Simulation summary

With r²SCAN, we obtain for the (101) surface of BeZnSi₂As₄ (I4̄) (top layer a half layer of As, then Zn and, on the other side, top layer a half layer of As, then Be) an averaged surface energy E_surf of 0.97 J m⁻², an unoccupied surface-state position below the conduction band edge of 0.82 eV and an average isotropic surface stress (positive = tensile) of 2.3 N/m.

Calculations on the (101) surface of HfRh₄Zn₃ (P4/mmm) (top layer 2 Rh, then HfZn and, on the other side, top layer 2 Zn, then 2 Rh) with r²SCAN yield an averaged surface energy E_surf of 2.37 J m⁻² and an average isotropic surface stress (positive = tensile) of 1.5 N/m.

Calculations on the (110) surface of CdIn₂SnAs₄ (I4̄2m) (top layer In₂As₂, then CdSnAs₂ and, on the other side, top layer CdSnAs₂, then In₂As₂) with r2SCAN+rVV10 yield an averaged surface energy E_surf of 0.69 J m⁻² and an average isotropic surface stress (positive = tensile) of 0.5 N/m.

Calculations on the (101) surface of Zr₂NiPdCu₂In₂ (P4̄m2) (top layer a half layer of In, then NiPd and, on the other side, top layer a half layer of In, then 2 Cu) with r²SCAN yield an averaged surface energy E_surf of 1.73 J m⁻² and an average isotropic surface stress (positive = tensile) of 1.9 N/m.

Calculations on the (10-10) surface of SrPd2Cu3 (P6/mmm) (ending in SrCu over Pd and, on the other side, ending in Pd over 2 Cu) with r²SCAN yield an averaged surface energy E_surf of 1.26 J m⁻² and an average isotropic surface stress (positive = tensile) of 0.8 N/m.

Calculations on the (100) surface of ScZn12 (I4/mmm) (ending in half a plane of Zn over Zn and 4 Zn and, on the other side, ending in half a plane of Zn over ScZn4) with r²SCAN yield an averaged surface energy E_surf of 1.17 J m⁻² and an average isotropic surface stress (positive = tensile) of 2.3 N/m.

Calculations on the (110) surface of ZrCo4Zn (F-43m) (ending in 2 Co over ZrCo2Zn and, on the other side, ending in ZrCo2Zn over 2 Co) with r²SCAN yield an averaged surface energy E_surf of 2.24 J m⁻² and an average isotropic surface stress (positive = tensile) of 2.0 N/m.

Calculations on the (001) surface of Y2Co2In (Cmmm) (ending in 2 Y over Co2In and, on the other side, ending in Co2In over 2 Y) with r²SCAN yield an averaged surface energy E_surf of 1.48 J m⁻² and an average isotropic surface stress (positive = tensile) of 0.4 N/m.

Calculations on the (010) surface of BaCuS₃ (P2₁) (top layer S, then S and BaCuS and, on the other side, top layer BaCuS, then S) with r2SCAN+rVV10 yield an averaged surface energy E_surf of 0.62 J m⁻² and an average isotropic surface stress (positive = tensile) of 0.2 N/m.

With r²SCAN, we obtain for the (0001) surface of V₄ZnGeC₂ (P6̄m2) (top layer Zn, then V and, on the other side, top layer V, then C) an averaged surface energy E_surf of 1.85 J m⁻² and an average isotropic surface stress (positive = tensile) of 0.9 N/m.

Calculations on the (001) surface of orthorhombic CuS (Cmcm) (ending in CuS over Cu and, on the other side, ending in Cu over S) with r²SCAN yield an averaged surface energy E_surf of 0.46 J m⁻² and an average isotropic surface stress (positive = tensile) of -0.3 N/m.

With r²SCAN, we obtain for the (001) surface of LaBi3Mn4O12 (Pm) (ending in 2 O over Bi, O, 2 Mn, O, Bi, 2 O, 2 O and LaO and, on the other side, ending in 2 O over Bi, O, 2 Mn and LaO) an averaged surface energy E_surf of 0.79 J m⁻² and an average isotropic surface stress (positive = tensile) of 2.8 N/m.

With r²SCAN, we obtain for the (110) surface of Ba3AlO5 (I4/mcm) (ending in Ba over Ba2O2 and, on the other side, ending in 2 O over Ba2Al2O4) an averaged surface energy E_surf of 0.74 J m⁻² and an average isotropic surface stress (positive = tensile) of 0.0 N/m.

Calculations on the (101̄1) surface of Ni₃(O₂)₄ (R3̄) (top layer 2 O, then 2 Ni and, on the other side, top layer 2 O, then Ni) with r²SCAN yield an averaged surface energy E_surf of 0.83 J m⁻² and an average isotropic surface stress (positive = tensile) of 1.2 N/m.

With r²SCAN, we obtain for the (11-20) surface of Zr6SiSb2 (P-62m) (ending in Zr over 2 Zr and, on the other side, ending in 2 Zr over SiSb2) an averaged surface energy E_surf of 1.65 J m⁻² and an average isotropic surface stress (positive = tensile) of 1.3 N/m.

With r²SCAN, we obtain for the (110) surface of Cs₃MgH₅ (I4/mcm) (top layer Cs₂H₂, then Cs and, on the other side, top layer Cs, then 2 H) an averaged surface energy E_surf of 0.24 J m⁻² and an average isotropic surface stress (positive = tensile) of 0.1 N/m.